r2SCAN+rVV10 gives the band of the Si-O stretch of OH bonded to Si (mixed with the motion of the slab's own bonds; 3 modes per cell) at the reacting site after the step O-H* + SiMe3(NMe2) → O-SiMe3* + HNMe2 on (101) surface of α-cristobalite SiO2 with 4.9 Q³ silanols/nm² (1.6 nm² cell) (remark: such values missed their lab check in r2SCAN+rVV10; the product may have lower forms) a harmonic wavenumber of the band's lowest mode of 949 cm-1, a harmonic wavenumber of the band's highest mode of 976 cm-1, a harmonic wavenumber (as seen by a field normal to the surface) of 961 cm-1 and a harmonic wavenumber (as seen by a field parallel to the surface) of 968 cm-1.